DFT results

With r2SCAN+U, we obtain for ScInW2O8 (space group P-3m1) a second-order elastic constant C11 of 95.7 GPa, a second-order elastic constant C12 of 46.6 GPa, a second-order elastic constant C13 of 18.4 GPa, a second-order elastic constant C33 of 38.1 GPa, a second-order elastic constant C44 of 14.3 GPa and a second-order elastic constant C14 of -1.1 GPa. Calculations on Ca4Au3Sn (space group Pmm2) with DFT (r2SCAN) yield a second-order elastic constant C44 of 21.8 GPa, a second-order elastic constant C55 of 12.9 GPa and a second-order elastic constant C66 of 33.8 GPa. Calculations on BaZnGe (space group P63/mmc) with DFT (r2SCAN) yield a second-order elastic constant C11 of 99.0 GPa, a second-order elastic constant C12 of 20.3 GPa, a second-order elastic constant C13 of 24.9 GPa, a second-order elastic constant C33 of 74.5 GPa and a second-order elastic constant C44 of 30.5 GPa. With r2SCAN+rVV10, we obtain for CsTb2Ag3Se5 (space group Cmcm) a second-order elastic constant C44 of 23.8 GPa, a second-order elastic constant C55 of 23.0 GPa and a second-order elastic constant C66 of 17.7 GPa. Calculations on K2TeO2F4 (space group I4/m) with DFT (r2SCAN) yield a second-order elastic constant C16 of 0.0 GPa. Calculations on C15H14N2O (space group P-1) with r2SCAN+rVV10 yield a second-order elastic constant C44 of 2.9 GPa, a second-order elastic constant C55 of 5.7 GPa, a second-order elastic constant C66 of 9.1 GPa, a second-order elastic constant C14 of 0.2 GPa, a second-order elastic constant C15 of -0.3 GPa and a second-order elastic constant C16 of -1.6 GPa. With DFT (r2SCAN), we obtain for Cu3In3O8 (space group P21/c) a second-order elastic constant C11 of 302 GPa, a second-order elastic constant C12 of 118 GPa, a second-order elastic constant C13 of 114 GPa, a second-order elastic constant C22 of 206 GPa, a second-order elastic constant C23 of 103 GPa and a second-order elastic constant C33 of 190 GPa. With DFT (r2SCAN), we obtain for LaRhPdSi2 (space group I-4m2) a second-order elastic constant C11 of 191 GPa, a second-order elastic constant C12 of 74.8 GPa, a second-order elastic constant C13 of 106 GPa, a second-order elastic constant C33 of 193 GPa, a second-order elastic constant C44 of 84.4 GPa and a second-order elastic constant C66 of 11.3 GPa. With DFT (r2SCAN), we obtain for Sr2Bi2O7 (space group Imma) a second-order elastic constant C11 of 224 GPa, a second-order elastic constant C12 of 88.0 GPa, a second-order elastic constant C13 of 60.8 GPa, a second-order elastic constant C22 of 185 GPa, a second-order elastic constant C23 of 77.0 GPa and a second-order elastic constant C33 of 198 GPa. With r2SCAN+rVV10, we obtain for Ag2SiTe3 (space group Cmc21) a second-order elastic constant C44 of 11.4 GPa, a second-order elastic constant C55 of 12.8 GPa and a second-order elastic constant C66 of 13.5 GPa. With r2SCAN+rVV10, we obtain for C9H13N5S2 (space group P-1) a second-order elastic constant C44 of 3.4 GPa, a second-order elastic constant C55 of 14.0 GPa, a second-order elastic constant C66 of 7.3 GPa, a second-order elastic constant C14 of -0.3 GPa, a second-order elastic constant C15 of 13.3 GPa and a second-order elastic constant C16 of -1.5 GPa. With DFT (r2SCAN), we obtain for LaCoN3 (space group P-1) a second-order elastic constant C11 of 95.0 GPa, a second-order elastic constant C12 of 66.1 GPa, a second-order elastic constant C13 of 67.0 GPa, a second-order elastic constant C22 of 155 GPa, a second-order elastic constant C23 of 54.9 GPa and a second-order elastic constant C33 of 134 GPa. With r2SCAN+rVV10, we obtain for C9H6N3O7Tb (space group P-1) a second-order elastic constant C44 of 23.7 GPa, a second-order elastic constant C55 of 9.3 GPa, a second-order elastic constant C66 of 21.9 GPa, a second-order elastic constant C14 of -8.3 GPa, a second-order elastic constant C15 of 1.4 GPa and a second-order elastic constant C16 of -15.8 GPa. Calculations on ditungsten trinitride (space group Cm) with DFT (r2SCAN) yield a second-order elastic constant C44 of 172 GPa, a second-order elastic constant C55 of 181 GPa, a second-order elastic constant C66 of 208 GPa, a second-order elastic constant C15 of 8.3 GPa, a second-order elastic constant C25 of -1.0 GPa and a second-order elastic constant C35 of 2.9 GPa. With DFT (r2SCAN), we obtain for Sc6Pd5Cu (space group Immm) a second-order elastic constant C44 of 44.9 GPa, a second-order elastic constant C55 of 30.7 GPa and a second-order elastic constant C66 of 45.2 GPa. Calculations on Ca2AlTiO5 (space group Cc) with r2SCAN+U yield a second-order elastic constant C11 of 223 GPa, a second-order elastic constant C12 of 89.5 GPa, a second-order elastic constant C13 of 81.8 GPa, a second-order elastic constant C22 of 226 GPa, a second-order elastic constant C23 of 117 GPa and a second-order elastic constant C33 of 180 GPa.